Simulation summary

revPBE+D3 run on rock-salt lead(II) selenide (Fm-3m, cubic) finished: elastic tensor component C33 = 142 GPa, elastic tensor component C44 = 16.1 GPa, elastic tensor component C66 = 16.1 GPa; vs experimental value: C44 16 GPa (cubic)